According to r2SCAN, the (110) facet of TaN in #225 (15.5 Å slab, a cut that shares one atomic plane's atoms between the two sides, with N outermost on one side and Ta on the other, reconstructed in a cell of 3.11 × 8.79 Å, on the side cut with Ta outermost, for the N atom 0.34 Å below the outermost atom) (remark: in r2SCAN the structure is unstable, or nearly so, even before it's strained; may depend on the slab's thickness; r2SCAN probably overstates the clean faces' magnetism; the clean faces are a reconstruction, which may need heat to form; the slab may have begun to change phase, so it may depend on the thickness; the slab has begun to turn into another phase) has a Bader charge of -1.62 e and a minimum N-Ta distance of 1.992 Å.